Task: estimate the PET-OMat-S (machine-learned potential) result for a neutral Cu vacancy (V_Cu) (10-fold site) in Ca2LaCu4Ga2 in C2/m (27-atom cell, from the pure elements).
Answer: formation energy 0.6 eV

Task: estimate the PBEsol result for a neutral Si vacancy (V_Si) (site 5 of 7) in Si7C4Ge3 in P1 (28-atom cell, from the pure elements).
Answer: formation energy 0.7 eV

Task: estimate the HSE06 result for a neutral Hf-on-Nb antisite in Hf2NbAg in P4/mmm (32-atom cell, from the pure elements) (remark: doubtful: it includes the strain energy of another functional's geometry).
Answer: formation energy 0.4 eV

Task: estimate the r²SCAN result for a neutral O interstitial in Ti6Sn2O in P-3m1 (27-atom cell, from the pure elements).
Answer: formation energy -3.3 eV